According to r2SCAN+rVV10, a free-standing (011) film of 3 cation layers cut from non-polar orthorhombic (Pbcn) HfO2 (indexed on a 4.9 × 5.7 × 5.2 Å cell, bare) (remark: not checked against measurements; the film left that phase as it relaxed, and what it became depends on the search) has an excess stress per surface in the direction of the 4.90 Å cell edge (positive values tensile) of -1.78 N/m, a half the slab's total excess 2D stress perpendicular to the 4.90 Å lattice vector (tensile positive) of -1.32 N/m and an absolute excess shear stress per surface along the 4.90 Å lattice vector of 0.32 N/m.